Calculated properties

Q: What does r2SCAN with spin–orbit coupling give for Ga1 O1 (space group P4_12_12, No. 92)?
A: The energy separation of the spin-split valence bands is 2 meV, the energy separation of the spin-split conduction bands is 1 meV and the spin-splitting coefficient αCB is 0.06 eV Å.

Q: What does r2SCAN with spin–orbit coupling give for In1 S1 (space group R3m, No. 160)?
A: The energy separation of the spin-split valence bands is 0.00 meV and the energy separation of the spin-split conduction bands is 0.00 meV.